Computed values

Formula & Space group & System & Method & Remark & Formation energy [eV/atom] \\
\hline
Hf3Zr3C2N2 & R3, rhombohedral & m/n superlattice, m = 1, n = 1 & MS2 & doubtful: it includes the strain energy of another functional's geometry & -1.10 \\
MnCoSi (manganese cobalt silicide) & P6_3/mmc, hexagonal & - & DFT (PBEsol) & - & -0.48 \\
Y2MnNiCo2 & Pmma & 1 + 1 superlattice & MACE-MPA-0 (machine-learned potential) & - & -0.19 \\
OsAsP & P21212 & 2 + 2 superlattice & PET-OMat-S (machine-learned potential) & - & -0.32 \\
bismuth trisulfide & - & ultrathin sheet & PBE+D3(BJ) & - & -0.42 \\
Bi2ScAlO6 & R3 & 2 + 2 superlattice & DFT (PBE) & doubtful: it includes the strain energy of another functional's geometry & -2.17 \\
Ge4SSeTe2 & Pm, monoclinic & - & rSCAN & doubtful: it includes the strain energy of another functional's geometry & -0.08 \\
HgAlGaS4 & I-4 & 1 + 1 superlattice & DFT (PBEsol) & - & -0.71 \\
TiVO4 (titanium vanadium oxide) & P-42_1m, tetragonal & m/n superlattice, m = 2, n = 2 & DFT (LDA) & doubtful: it includes the strain energy of another functional's geometry & -3.06 \\
TiPtGe2 (titanium platinum germanide) & Pmn2_1, orthorhombic & - & PET-OMAD-S (machine-learned potential) & - & -0.54 \\
CaMgCd2Cl8 & P2/m & 1 + 1 superlattice & SevenNet-0+D3(BJ) (machine-learned potential) & - & -1.78 \\
CdZnSSe & R3m, rhombohedral & - & DFT (PBE) & - & -0.68 \\
SnPtS2SeTe & Pm, monoclinic & m/n superlattice, m = 1, n = 1 & DFT (PBE) & doubtful: it includes the strain energy of another functional's geometry & -0.30 \\
In2PSb & P-4m2 & - & PET-MAD-S 1.6+D3(BJ) (machine-learned potential) & - & -0.23 \\
Sc2PBi & R-3m & - & PET-OMat-S (machine-learned potential) & - & -1.06 \\
MoTe2 & - & sheet & rev-vdW-DF2 & - & -0.17 \\